Computed values

Task: estimate the GW (G₀W₀@PBE) result for monoclinic NaOH (space group P21/m, monoclinic) (uniaxial strain ε = -1% along [100]).
Answer: computed minimum direct band gap 5.660 eV

Task: estimate the DFT-PBEsol result for trigonal Al3AsSb2 (space group P3m1, trigonal).
Answer: computed minimum direct band gap 0.387 eV

Task: estimate the DFT-PBEsol result for tetragonal ordered Mg0.25Cd0.5Zn0.25Se (space group I-4, tetragonal).
Answer: computed minimum direct band gap 0.997 eV

Task: estimate the GLLB-SC result for Li6MgF8 (space group Fm-3m).
Answer: computed minimum direct band gap 14.37 eV